DFT results

| formula | case | theory | remark | per-cell infrared absorption intensity for light polarized normal to the surface [km/mol] |
|---|---|---|---|---|
| OH-terminated amorphous SiO2 (4.1 OH nm⁻²) | band of the rock of CH3 bonded to C (mixed with the twist of CH2 bonded to C and Si; wag of CH2 bonded to C and Si; the higher in wavenumber of 2 such; one mode per cell) at the reacting site before the step O-H* + O-Si(nPr)Cl2* → (O)2Si(nPr)Cl* + HCl (earlier: Si(nPr)Cl3 binds at O-H and loses Cl as HCl), cell area 1.5 nm² | rev-vdW-DF2 | not checked against measurements; one small patch, and a learned potential made the glass | 0.0 |
| amorphous Si3N4 at surface coverages of 4.3 nm⁻² for NH2 and 4.3 nm⁻² for NH | band of the wag of NH2 bonded to Si (mixed with the rock of CH3 bonded to Si; the lower in wavenumber of 2 such; one mode per cell) at the reacting site after the step N-H* + SiMe3(NMe2) → N-SiMe3* + HNMe2, cell area 1.2 nm² | r2SCAN+rVV10 | not checked against measurements; one small patch, and a learned potential made the glass; the product may have lower forms; less sure, as it couples to atoms that were held | 28 |
| Si(110) slab with H atoms on the remaining surface sites | band of the scissor of PH2 bonded to Ge (one mode per cell) at the reacting site after the step PH3(g) → PH2* + H* (at two bonded surface atoms (bare Ge and bare Ge)), cell area 1.3 nm² | rev-vdW-DF2 | not checked against measurements; the product may have lower forms | 0.1 |
| hydroxylated α-Al2O3(0001) (15.3 bridging OH/nm²) | band of the O-H stretch of hydrogen-bonded OH bonded to two Al (the lower in wavenumber of 2 such; one mode per cell) at the reacting site after the step O-H* + Si(nPr)Cl3 → O-Si(nPr)Cl2* + HCl, cell area 1.4 nm² | r2SCAN+rVV10 | not checked against measurements; the product may have lower forms | 0.0 |
| hydroxylated m-HfO2(-111) with 2.3 terminal and 2.3 bridging OH groups per nm² | band of the C-H stretch of CH bonded to two C and Ru (4 modes per cell) at the reacting site after the step O-H* + Ru(EtCp)(dmpd) → O-Ru(EtCp)* + Hdmpd (dmpd = 2,4-dimethylpentadienyl), cell area 1.3 nm² | rev-vdW-DF2 | not checked against measurements; the product may have lower forms | 2.8 |
| Ru(0001) (clean) | band of the antisymmetric Si-Cl stretch of Cl bonded to Ru and Si (one mode per cell) at the reacting site after the step SiCl4 → SiCl3* + Cl*, cell area 1.0 nm² | r2SCAN+rVV10 | not checked against measurements; the product may have lower forms | 0.0 |